Simulation summary

Calculations on the band of the scissor of OH2 bonded to Zr (3 modes per cell) on hydroxylated monoclinic ZrO2(-111), with 2.3 terminal OH, 2.3 bridging OH and 2.3 H2O per nm² (1.3 nm² cell) with PBEsol (remark: not checked against measurements; rough, from few k-points) yield an infrared band strength per cell, summed over the two in-plane axes of 230 km/mol.
With rev-vdW-DF2, we obtain for the band of the antisymmetric C-H stretch of CH2 bonded to C and Si (mixed with the antisymmetric C-H stretch of CH2 bonded to two C; one mode per cell) at the reacting site after the step Si-H* + Si(nPr)(OMe)3 → Si-Si(nPr)(OMe)2* + MeOH on H-terminated Si(100)-(2×1) (one H per dimer atom) (in-plane cell area of 1.2 nm²) (remark: not checked against measurements; the product may have lower forms) an IIR per cell (E ⊥ surface) of 4.1 km/mol.
With PBEsol, we obtain for the band of the bend of OH bonded to two Hf (the higher in wavenumber of 2 such; one mode per cell) at the reacting site before the step O-H* + ZnEt2 → O-ZnEt* + C2H6 on hydroxylated monoclinic HfO2(-111), with 2.3 terminal OH and 2.3 bridging OH per nm² (1.3 nm² cell) (remark: not checked against measurements) an IIR per cell (E ⊥ surface) of 0.0 km/mol.
With PBEsol, we obtain for the band of the torsion of OH bonded to Si (mixed with the bend of OH bonded to Hf and Si; one mode per cell) at the reacting site before the step O-H* + (O)2HfCl2* → (O)3HfCl* + HCl (earlier: HfCl4 binds at O-H and loses Cl as HCl, then the grafted group loses Cl as HCl to another O-H) on a-SiO₂ surface at a coverage of 4.1 OH/nm² (in-plane cell area of 1.5 nm²) (remark: not checked against measurements; one small patch, and a learned potential made the glass; rough, from few k-points) an infrared band strength per cell, summed over the two in-plane axes of 59 km/mol.
Calculations on the band of the O-H stretch of OH bonded to two Al (the higher in wavenumber of 2 such; 3 modes per cell) at the reacting site before the step O-H* + SiMe3(NMe2) → O-SiMe3* + HNMe2 on α-Al₂O₃(0001) (hydroxylated, bridging OH: 15.3 nm⁻²) (in-plane cell area of 1.4 nm²) with r²SCAN+rVV10 (remark: not checked against measurements) yield an IIR per cell (E ⊥ surface) of 36 km/mol.
Calculations on the band of the rock of CH3 bonded to N (mixed with the rock of CH3 bonded to C; the highest in wavenumber of 3 such; 3 modes per cell) at the reacting site after the step N-H* + Hf(NEtMe)4 → N-Hf(NEtMe)3* + HNEtMe on AlN(10-10), with one NH2 on each top Al and one H on each top N (0.9 nm² cell) with PBEsol (remark: not checked against measurements; the product may have lower forms) yield an IIR per cell (E ⊥ surface) of 12 km/mol.
Calculations on the band of the Si-H stretch of SiH bonded to three C (the higher in wavenumber of 2 such; 2 modes per cell) at the reacting site before the step SiH4(g) → SiH3* + H* (at two bonded surface atoms (bare Si and bare C)) on H-terminated 4H-SiC(11-20) (apart from the reaction site) (in-plane cell area of 1.1 nm²) with rev-vdW-DF2 (remark: not checked against measurements) yield an IIR per cell (E ⊥ surface) of 39 km/mol.
With PBEsol, we obtain for the band of the S-H stretch of SH2 bonded to Zn (the 5th highest in wavenumber of 6 such; one mode per cell) on zinc-blende ZnS(110) with 1 ML of H₂S (one per surface Zn), one-third dissociated into SH and H (in-plane cell area of 1.2 nm²) (remark: not checked against measurements; rough, from few k-points) an infrared band strength per cell, summed over the two in-plane axes of 1800 km/mol.